According to DFT (r2SCAN), monoclinic CsCr$_5$S$_8$ (space group C2/m) has a cesium electric field gradient (V$_{zz}$) of 9.33 ×10²¹ V/m², a η$_Q$(Cs) of 0.59, a magnitude of C$_Q$(Cs) of 0.774 MHz and a highest pure quadrupole resonance frequency of cesium of 0.160 MHz.
At the r2SCAN+rVV10 level, Nb3SeI6Br (space group P3m1) shows a bromine electric field gradient (V$_{zz}$) of -14.0 ×10²¹ V/m², a η$_Q$(Br) of 0.00, a magnitude of C$_Q$(Br) of 104 MHz and a highest pure quadrupole resonance frequency of bromine of 52.2 MHz.
According to r2SCAN+U, orthorhombic CuMoO$_4$ (space group Cmcm) has a copper electric field gradient (V$_{zz}$) of -21.6 ×10²¹ V/m², a η$_Q$(Cu) of 0.09, a magnitude of C$_Q$(Cu) of 115 MHz, a highest pure quadrupole resonance frequency of copper of 57.5 MHz, a molybdenum electric field gradient (V$_{zz}$) of 2.94 ×10²¹ V/m² and a η$_Q$(Mo) of 0.27.
At the r2SCAN+U+rVV10 level, cubic Cs$_2$TlMoBr$_6$ (space group Fm-3m) shows a cesium electric field gradient (V$_{zz}$) of 0.00 ×10²¹ V/m², a thallium electric field gradient (V$_{zz}$) of -0.052 ×10²¹ V/m², a η$_Q$(Tl) of 0.00, a molybdenum electric field gradient (V$_{zz}$) of 0.031 ×10²¹ V/m², a η$_Q$(Mo) of 0.00 and a magnitude of C$_Q$(Mo) of 0.017 MHz.
At the r2SCAN+rVV10 level, monoclinic BaPtAs$_2$ (space group P2/m) shows a barium electric field gradient (V$_{zz}$) of -3.83 ×10²¹ V/m², a η$_Q$(Ba) of 0.06, a magnitude of C$_Q$(Ba) of 21.8 MHz, a highest pure quadrupole resonance frequency of barium of 10.9 MHz, an arsenic electric field gradient (V$_{zz}$) of 17.9 ×10²¹ V/m² and a η$_Q$(As) of 0.20.
At the DFT (r2SCAN) level, orthorhombic CaB$_4$O$_7$ (space group Pmn2$_1$) shows a calcium electric field gradient (V$_{zz}$) of 1.37 ×10²¹ V/m², a η$_Q$(Ca) of 0.79, a magnitude of C$_Q$(Ca) of 1.35 MHz and a highest pure quadrupole resonance frequency of calcium of 0.270 MHz.
According to DFT (r2SCAN), CaScAg2 (space group P4/mmm) has a calcium electric field gradient (V$_{zz}$) of -1.95 ×10²¹ V/m², a η$_Q$(Ca) of 0.00, a magnitude of C$_Q$(Ca) of 1.92 MHz, a highest pure quadrupole resonance frequency of calcium of 0.411 MHz, a scandium electric field gradient (V$_{zz}$) of 0.96 ×10²¹ V/m² and a η$_Q$(Sc) of 0.00.
At the r2SCAN+rVV10 level, monoclinic C$_{14}$H$_{11}$ClN$_2$O$_4$S (space group P2$_1$) shows a sulfur electric field gradient (V$_{zz}$) of 2.90 ×10²¹ V/m², a η$_Q$(S) of 0.48, a magnitude of C$_Q$(S) of 4.86 MHz, a highest pure quadrupole resonance frequency of sulfur of 2.52 MHz, a chlorine electric field gradient (V$_{zz}$) of 35.9 ×10²¹ V/m² and a η$_Q$(Cl) of 0.13.
According to r2SCAN+rVV10, orthorhombic MnSbSe$_3$ (space group Pnma) has a manganese electric field gradient (V$_{zz}$) of 1.04 ×10²¹ V/m², a η$_Q$(Mn) of 0.75, a magnitude of C$_Q$(Mn) of 8.27 MHz, a highest pure quadrupole resonance frequency of manganese of 2.28 MHz, an antimony electric field gradient (V$_{zz}$) of -14.8 ×10²¹ V/m² and a η$_Q$(Sb) of 0.20.
According to DFT (r2SCAN), Zr4CoCu (space group P4/mcc) has a zirconium electric field gradient (V$_{zz}$) of 7.22 ×10²¹ V/m², a η$_Q$(Zr) of 0.93, a magnitude of C$_Q$(Zr) of 30.7 MHz, a highest pure quadrupole resonance frequency of zirconium of 8.22 MHz, a cobalt electric field gradient (V$_{zz}$) of -2.51 ×10²¹ V/m² and a η$_Q$(Co) of 0.00.
At the DFT (r2SCAN) level, monoclinic LaAg$_9$Zn$_3$ (space group C2/m) shows a lanthanum electric field gradient (V$_{zz}$) of 1.52 ×10²¹ V/m², a η$_Q$(La) of 0.13, a magnitude of C$_Q$(La) of 7.58 MHz and a highest pure quadrupole resonance frequency of lanthanum of 1.62 MHz.
According to DFT (r2SCAN), rhombohedral BaP$_2$TeO$_8$ (space group R32) has a tellurium electric field gradient (V$_{zz}$) of -1.84 ×10²¹ V/m² and a η$_Q$(Te) of 0.00.
According to r2SCAN+rVV10, monoclinic Tl$_2$TiCl$_4$F$_2$ (space group C2/m) has a chlorine electric field gradient (V$_{zz}$) of 7.47 ×10²¹ V/m², a η$_Q$(Cl) of 0.69, a magnitude of C$_Q$(Cl) of 14.7 MHz, a highest pure quadrupole resonance frequency of chlorine of 7.93 MHz, a fluorine electric field gradient (V$_{zz}$) of 3.67 ×10²¹ V/m² and a η$_Q$(F) of 0.31.
According to r2SCAN+rVV10, trigonal SnAs$_4$Te$_7$ (space group P-3m1) has a tin electric field gradient (V$_{zz}$) of 0.30 ×10²¹ V/m² and a η$_Q$(Sn) of 0.00.
According to DFT (r2SCAN), monoclinic Mg$_7$Pd$_2$Ga$_2$ (space group C2/m) has a palladium electric field gradient (V$_{zz}$) of 0.92 ×10²¹ V/m², a η$_Q$(Pd) of 0.67, a magnitude of C$_Q$(Pd) of 14.7 MHz, a highest pure quadrupole resonance frequency of palladium of 4.12 MHz, a gallium electric field gradient (V$_{zz}$) of -4.18 ×10²¹ V/m² and a η$_Q$(Ga) of 0.63.
According to DFT (r2SCAN), orthorhombic Lu$_2$O$_2$(CO$_3$) (space group Cmcm) has a lutetium electric field gradient (V$_{zz}$) of -6.86 ×10²¹ V/m², a η$_Q$(Lu) of 0.69, a magnitude of C$_Q$(Lu) of 579 MHz, a highest pure quadrupole resonance frequency of lutetium of 118 MHz, a carbon electric field gradient (V$_{zz}$) of 2.90 ×10²¹ V/m² and a η$_Q$(C) of 0.22.